Simulation summary

Compound  Symmetry  Theory  Optical absorption per unit volume of a small spherical particle in water between 400 and 700 nm [μm²/μm³]  Optical absorption per unit volume of a small spherical particle in water between 700 and 1350 nm [μm²/μm³]
Mg4Rh2Cu  R-3m  DFT-r2SCAN  24  4.5
Am3Si4  Immm  DFT-r2SCAN  14  5.3
MgPt2  Cmcm  DFT-r2SCAN  14  4.4
LaNi6Sn6  Immm  DFT-r2SCAN  13  5.5
YNi4Cu8  I4/mmm  DFT-r2SCAN  16  5.1
AgGa2Al5  I4/mmm  DFT-r2SCAN  3.8  1.1
YMg5Pt  Cmcm  DFT-r2SCAN  17  3.1
Cu8As2P  Immm  DFT-r2SCAN  17  6.2
Rh4Pt4In  I4/mmm  DFT-r2SCAN  12  2.6
MgMn2Ga2  P4/mbm  DFT-r2SCAN  18  3.8
BaPdZnSb2  P4/nmm  r2SCAN+rVV10  15  7.3
Sr3Au3Ga8  C2/m  DFT-r2SCAN  16  3.7
FeN2Se2  C2/m  r2SCAN+rVV10  17  5.8
MnCoRhSb  F-43m  DFT-r2SCAN  10  9.8
SrY5Zn6  Cmmm  DFT-r2SCAN  17  7.8
Ca2Pt2Ge3  Cmcm  DFT-r2SCAN  12  6.0
Sr3LaY3Te8  R-3m  r2SCAN+rVV10  5.8  10
Y2MgRh4As3  P-4m2  DFT-r2SCAN  16  6.8
Ta2NbAlB8  P6/mmm  DFT-r2SCAN  15  4.5
SrRhAl3  P4/nmm  DFT-r2SCAN  20  4.9
Sc2Hf3TiN6  C2/m  DFT-r2SCAN  49  2.8
Hf2Rh3Pt3  Pmmm  DFT-r2SCAN  7.8  5.3
In8Sb  I4/mmm  DFT-r2SCAN  5.6  1.4
La2Ag3AuGa4  P-4m2  DFT-r2SCAN  25  5.6